formula & case & theory & result \\
\hline
polar orthorhombic (Pca21) ZrO2 with La on 6.25% of the cation sites and compensating vacancies on 1.56% of the O sites & clamped to the polar phase's (111) plane at 0% biaxial strain, in its own lowest orientation, one quasi-random Zr30La2O63 cell & r²SCAN+rVV10 & Q_Bader(La), mean 2.14 e; Q_Bader(Zr), mean 2.68 e; Q_Bader(O), mean -1.35 e \\
orthorhombic antipolar HfO2 (space group No. 61, Pbca) containing lanthanum on 12.5% of its cation sites and charge-balancing oxygen vacancies on 3.12% of its O sites & clamped to the polar phase's (001) plane at 0% biaxial strain, in its own lowest orientation, one quasi-random Hf28La4O62 cell & r²SCAN+rVV10 & Q_Bader(La), mean 2.15 e; Q_Bader(Hf), mean 2.72 e; Q_Bader(O), mean -1.37 e \\